Calculated properties

Q: What does RPBE + transition-state theory with a kT/h prefactor give for a near-interface dangling-bond defect on a C atom bonded to three Si atoms, in SiO₂ on the polar (0001)/(000-1) surfaces of 4H-SiC (0.8 Å into the 4H-SiC from interface 2, the C face, (000-1), of 4H-SiC against SiO2, total charge 0, reaction: C-H + H′2 → C-H′ + HH′) (remark: one path at one site in one model; the same calculation in HSE06 missed its lab check)?
A: The log10 of the zero-point-corrected forward rate per second (at 125 °C) is -31.3, the log10 of the zero-point-corrected forward rate per second (at 400 °C) is -13.0, the log10 of the zero-point-corrected reverse rate per second (at 125 °C) is -31.3 and the log10 of the zero-point-corrected reverse rate per second (at 400 °C) is -13.0.

Q: What does r2SCAN+rVV10 + transition-state theory with a kT/h prefactor give for an O vacancy near the interface of SiO2 on Si(001) (5.9 Å into the amorphous SiO2 from interface 1, total charge 0, reaction: Si-Si + HF → Si-F + H-Si) (remark: one path at one site in one model; not checked against measurements)?
A: The log10 of the zero-point-corrected forward rate per second (at 125 °C) is 6.3, the log10 of the zero-point-corrected forward rate per second (at 400 °C) is 9.3, the log10 of the zero-point-corrected reverse rate per second (at 125 °C) is -18.6 and the log10 of the zero-point-corrected reverse rate per second (at 400 °C) is -5.5.